rev-vdW-DF2 gives the N(CH3)2(ads) layer on TaN(10-11) (ε phase, N-term.) (slab area 1.12 × 10⁻¹⁴ cm² per cell) (remark: not checked against measurements) a coverage-dependent average formation energy per adsorbate, θ = 0.9 nm⁻², relative to CH4, NH3 and H2 in the gas phase of 0.05 eV, a coverage-dependent average formation energy per adsorbate, θ = 1.8 nm⁻², relative to CH4, NH3 and H2 in the gas phase of 0.04 eV, a coverage-dependent average formation energy per adsorbate, θ = 2.7 nm⁻², relative to CH4, NH3 and H2 in the gas phase of 0.06 eV, a coverage-dependent average formation energy per adsorbate, θ = 3.6 nm⁻², relative to CH4, NH3 and H2 in the gas phase of 0.05 eV, a coverage-dependent average formation energy per adsorbate, θ = 4.5 nm⁻², relative to CH4, NH3 and H2 in the gas phase of 0.27 eV and a coverage-dependent average formation energy per adsorbate, θ = 5.4 nm⁻², relative to CH4, NH3 and H2 in the gas phase of 0.63 eV.

transition-state theory with Eckart tunneling on CCSD(T)//ωB97X-D3(BJ) predicts that SiF4 + SiCl2 → SiCl2FSiF3 (insertion, gas phase) (remark: the same calculation in ωB97M-V missed its lab check on rates; may be far slower at low pressure) has a log10 of the bimolecular rate constant in cm³/(molecule·s) at 100 °C (high-pressure limit) of -26.8, a log10 of the bimolecular rate constant in cm³/(molecule·s) at 200 °C (high-pressure limit) of -24.1, a log10 of the bimolecular rate constant in cm³/(molecule·s) at 300 °C (high-pressure limit) of -22.3 and a log10 of the bimolecular rate constant in cm³/(molecule·s) at 400 °C (high-pressure limit) of -21.0.